{"compound": "4H-SiC", "space_group": "P63mc", "system": "Ba on C's site, on the 2b site with 4 Si neighbours at a mean 1.88 Å", "method": "r2SCAN with HSE06 band edges", "remark": "an unsure finite-size correction; the host's gap may be too narrow", "E(3+/2+) - E_VBM [eV]": 1.06, "E_CBM - E(3+/2+) [eV]": 2.08}
{"compound": "monoclinic gallium(III) oxide", "system": "C_i defect, net spin 1 μB at charge +3 and 0 μB at charge +2, in a metastable form at charge +3", "method": "HISS", "remark": "one charge is never the lowest (negative U); this method missed its lab check", "E(3+/2+) - E_VBM [eV]": 1.45, "E_CBM - E(3+/2+) [eV]": 3.94}
{"compound": "ruthenium adatom on a free-standing trigonal-prismatic (2H) WS2 monolayer", "method": "r2SCAN+rVV10+SOC", "remark": "such values missed their lab check", "E(+/0) - E_VBM [eV]": 0.29, "E_CBM - E(+/0) [eV]": 1.42, "CTL (+1/0) w.r.t. vacuum [eV]": -5.44, "E(0/-) - E_VBM [eV]": 1.55, "E_CBM - E(0/-) [eV]": 0.16, "CTL (0/-1) w.r.t. vacuum [eV]": -4.18}
{"compound": "baddeleyite-type hafnia", "system": "Sn_Hf defect, net spin 0 μB at charge 0 and 1 μB at charge -1", "method": "DFT-HSE06", "remark": "one charge is never the lowest (negative U)", "E(0/-) - E_VBM [eV]": 4.79, "E_CBM - E(0/-) [eV]": 0.93}
{"compound": "rutile magnesium fluoride", "system": "Sn_Mg defect", "method": "DFT-HSE06", "remark": "a charge may not be stable; the host's gap may be too narrow", "E(2+/+) - E_VBM [eV]": 4.48, "E_CBM - E(2+/+) [eV]": 4.98, "E(+/0) - E_VBM [eV]": 4.50, "E_CBM - E(+/0) [eV]": 4.97}
{"compound": "YAl3N4", "space_group": "No. 8", "system": "Cu_Al defect, an ordered alloy, on the 2a site with 4 N neighbours at a mean 1.96 Å", "method": "G0W0 from r2SCAN + r2SCAN relaxation energies", "remark": "less sure for a partly filled d or f shell; the host's gap may be too narrow; not converged with the cell's size; not checked against measurements", "E(-/2-) - E_VBM [eV]": 2.33}
{"compound": "B-Ta2O5", "space_group": "C2/c", "system": "Mn on Ta's site", "method": "DFT-HSE06", "remark": "less sure for a partly filled d or f shell; the host's gap is unsure; this method missed its lab check", "E(2-/3-) - E_VBM [eV]": 3.19, "E_CBM - E(2-/3-) [eV]": 1.57}
{"compound": "boron adatom on a free-standing trigonal-prismatic (2H) WSe2 monolayer", "method": "rev-vdW-DF2", "remark": "the same atoms are lower as another defect; such values missed their lab check", "E(+/0) - E_VBM [eV]": 0.76, "E_CBM - E(+/0) [eV]": 0.84, "CTL (+1/0) w.r.t. vacuum [eV]": -4.56, "E(0/-) - E_VBM [eV]": 1.49, "E_CBM - E(0/-) [eV]": 0.11, "CTL (0/-1) w.r.t. vacuum [eV]": -3.83}
{"compound": "diamond (carbon)", "system": "Mg_C defect, in its lowest form at each charge", "method": "DFT-HSE06", "E(-/2-) - E_VBM [eV]": 2.96, "pressure coefficient of the (-1/-2) charge transition level with respect to the valence band edge [meV/GPa]": 2, "pressure coefficient of EC − ε(-1/-2) [meV/GPa]": 3}
{"compound": "molybdenum interstitial embedded in the layer of an unsupported 2H-MoTe2 monolayer", "method": "rev-vdW-DF2", "remark": "such values missed their lab check", "E(2+/+) - E_VBM [eV]": -0.28, "E_CBM - E(2+/+) [eV]": 1.39, "CTL (+2/+1) w.r.t. vacuum [eV]": -5.36, "E(+/0) - E_VBM [eV]": 0.16, "E_CBM - E(+/0) [eV]": 0.95, "CTL (+1/0) w.r.t. vacuum [eV]": -4.92}
{"compound": "palladium adatom on a free-standing trigonal-prismatic (2H) MoSe2 monolayer", "method": "DFT-HSE06", "remark": "the defect holds the carrier little better than the perfect sheet does; such values missed their lab check", "E(0/-) - E_VBM [eV]": 2.21, "E_CBM - E(0/-) [eV]": -0.23, "CTL (0/-1) w.r.t. vacuum [eV]": -3.52}
{"compound": "beta-silicon nitride", "system": "As_N defect, on the N site with 3 Si neighbours at a mean 1.74 Å, net spin 1 μB at charge -3 and 0 μB at charge -4", "method": "DFT-r2SCAN", "remark": "it has rearranged away from the named sites; one charge is never the lowest (negative U); an unsure charge correction; this method missed its lab check", "E(3-/4-) - E_VBM [eV]": 4.36, "E_CBM - E(3-/4-) [eV]": 0.63}
{"compound": "rutile (titania)", "system": "Ag_Ti defect, net spin 1 μB at charge 0 and 0 μB at charge -1, in a metastable form at charge 0", "method": "DFT-HSE06", "remark": "the spin is unsure; depends on the cell's size", "E(0/-) - E_VBM [eV]": 0.77, "E_CBM - E(0/-) [eV]": 2.65}
{"compound": "CuAu-ordered Ga0.5Al0.5As", "system": "Si_Ga defect, an ordered alloy", "method": "DD-RSH-CAM", "remark": "a less sure level; may be too deep; this method missed its lab check", "E(+/0) - E_VBM [eV]": 1.77, "E_CBM - E(+/0) [eV]": 0.26}
{"compound": "indium gallium zinc oxide", "space_group": "No. 160", "system": "Ca_Ga defect", "method": "r2SCAN with HSE06 band edges + a polaron self-interaction correction", "remark": "the host's gap may be too narrow; this method missed its lab check", "E(0/-) - E_VBM [eV]": 0.86, "E_CBM - E(0/-) [eV]": 2.16}
{"compound": "wurtzite aluminum nitride", "system": "C_i defect, net spin 0 μB at charge +2 and 1 μB at charge +1, in a metastable form at charge +2", "method": "DD-r2SCAN", "E(2+/+) - E_VBM [eV]": 2.52, "E_CBM - E(2+/+) [eV]": 4.12}
{"compound": "Ti substituting for an inner S atom in freestanding single-layer TiS3", "method": "DFT-HSE06", "remark": "such values missed their lab check", "E(2+/+) - E_VBM [eV]": -0.02, "E_CBM - E(2+/+) [eV]": 1.11, "CTL (+2/+1) w.r.t. vacuum [eV]": -5.79}
{"compound": "bixbyite indium(III) oxide", "system": "Br_O defect", "method": "HSE06 + a hydrogenic model with r2SCAN's band mass", "remark": "the host's gap may be too narrow; this method missed its lab check", "E(+/0) - E_VBM [eV]": 2.58, "E_CBM - E(+/0) [eV]": 0.03}
{"compound": "corundum (aluminum oxide)", "system": "Ir_Al defect, net spin 1 μB at charge -3 and 0 μB at charge -4", "method": "DFT-HSE06", "remark": "one charge is never the lowest (negative U); an unsure charge correction", "E(3-/4-) - E_VBM [eV]": 6.42, "E_CBM - E(3-/4-) [eV]": 1.69}
{"compound": "cubic aluminum antimonide", "system": "Cr_i defect", "method": "DFT-HSE06", "remark": "a lower state may be missing; the guest may have taken a host atom's site; spin-orbit coupling matters here, and is left out; less sure for a partly filled d or f shell; this method missed its lab check", "E(+/-) - E_VBM [eV]": 1.55, "E_CBM - E(+/-) [eV]": 0.20}
{"compound": "monoclinic ZrO2", "space_group": "P21/c", "system": "Pt on Zr's site", "method": "DD-RSH-CAM", "remark": "spin-orbit coupling matters here, and is left out; less sure for a partly filled d or f shell; a charge may not be stable; the carriers may be the host's own", "E(2+/+) - E_VBM [eV]": 0.01, "E_CBM - E(2+/+) [eV]": 6.28}
{"compound": "Bi adatom on freestanding monolayer 1T-SnS2", "method": "dielectric-dependent range-separated hybrid r2SCAN", "remark": "a shallow level, mostly set by the cell's size; depends on the cell's size; such values missed their lab check", "E(+/0) - E_VBM [eV]": 2.65, "E_CBM - E(+/0) [eV]": 0.94, "CTL (+1/0) w.r.t. vacuum [eV]": -5.38}
{"compound": "boron carbide", "space_group": "No. 8", "system": "Si_i defect", "method": "G0W0 from r2SCAN + r2SCAN relaxation energies", "remark": "a lower state may be missing; an unsure finite-size correction; the host's gap may be too narrow; not converged with the cell's size; not checked against measurements", "E(4+/2+) - E_VBM [eV]": 0.66}
{"compound": "A-type lanthana", "system": "Sb_La defect, in its lowest form at each charge", "method": "DD-r2SCAN", "remark": "not checked against measurements", "E(2+/0) - E_VBM [eV]": 2.94, "pressure coefficient of the (+2/0) charge transition level with respect to the valence band edge [meV/GPa]": -4, "pressure coefficient of EC − ε(+2/0) [meV/GPa]": 7}
{"compound": "ferroelectric LiTaO3", "space_group": "R3c", "system": "F on O's site", "method": "DFT-HSE06", "remark": "the host's gap is unsure; this method missed its lab check", "E(+/0) - E_VBM [eV]": 5.20, "E_CBM - E(+/0) [eV]": 0.29}
{"compound": "GaAl7N8", "space_group": "Cm", "system": "interstitial Ru, an ordered alloy", "method": "G0W0 from r2SCAN + r2SCAN relaxation energies", "remark": "a lower state may be missing; less sure for a partly filled d or f shell; an unsure finite-size correction; the host's gap may be too narrow; not converged with the cell's size; not checked against measurements", "E(3+/2+) - E_VBM [eV]": 0.91}
{"compound": "Mo atom dissolved interstitially in amorphous SiOCN with 11% H content", "system": "mean over cells' lowest sites", "method": "r2SCAN+rVV10 on r2SCAN geometries", "remark": "not checked against measurements; the glass is a bond-switching model", "E(2+/+) - E_VBM [eV]": 1.02, "E(+/0) - E_VBM [eV]": 2.07}
{"compound": "diamond cubic Si", "space_group": "Fd-3m", "system": "interstitial Ca, net spin 1 μB at charge +1 and 2 μB at charge 0", "method": "DFT-HSE06", "remark": "the spin is unsure; depends on the cell's size", "E(+/0) - E_VBM [eV]": 1.10, "E_CBM - E(+/0) [eV]": 0.04}
{"compound": "alpha-gallium(III) nitride", "system": "Ru_i defect", "method": "DD-RSH-CAM", "remark": "a lower state may be missing; less sure for a partly filled d or f shell; a charge may not be stable; this method missed its lab check", "E(2+/+) - E_VBM [eV]": 3.00, "E_CBM - E(2+/+) [eV]": 0.63, "E(+/0) - E_VBM [eV]": 3.17, "E_CBM - E(+/0) [eV]": 0.47, "E(0/-) - E_VBM [eV]": 3.57, "E_CBM - E(0/-) [eV]": 0.06}
{"compound": "α-quartz silicon dioxide", "space_group": "No. 154", "system": "N_i defect, in its lowest form at each charge", "method": "DFT-HSE06", "remark": "not checked against measurements", "E(+/0) - E_VBM [eV]": 2.29, "pressure coefficient of the (+1/0) charge transition level with respect to the valence band edge [meV/GPa]": 16, "pressure coefficient of EC − ε(+1/0) [meV/GPa]": 89}
{"compound": "vacancy on the Sn site of free-standing puckered single-layer SnS", "method": "r2SCAN+rVV10+SOC", "remark": "one charge is never the lowest in HSE06 (negative U); an unsure charge correction; such values missed their lab check", "E(2+/+) - E_VBM [eV]": -0.19, "E_CBM - E(2+/+) [eV]": 1.98, "CTL (+2/+1) w.r.t. vacuum [eV]": -5.15}
{"compound": "added Cu atom in a-HfSiO4", "system": "mean over cells' lowest sites", "method": "r2SCAN+rVV10 on r2SCAN geometries", "remark": "not checked against measurements; a learned potential made the glass", "E(2+/+) - E_VBM [eV]": 1.19}